DFT results

MgNi2TeO6 (P2_1/c, #14) / r²SCAN+U / absolute value of the nuclear quadrupole coupling constant of nickel 16.2 MHz / frequency of the uppermost Ni NQR line 8.58 MHz / Te-site Vzz 4.50 ×10²¹ V/m² / electric field gradient asymmetry η at the tellurium nucleus 0.82
InGeTe3 (P-31m, #162) / r²SCAN+rVV10 / absolute value of the nuclear quadrupole coupling constant of germanium 22.7 MHz / frequency of the uppermost Ge NQR line 3.78 MHz / Te-site Vzz 37.5 ×10²¹ V/m² / electric field gradient asymmetry η at the tellurium nucleus 0.05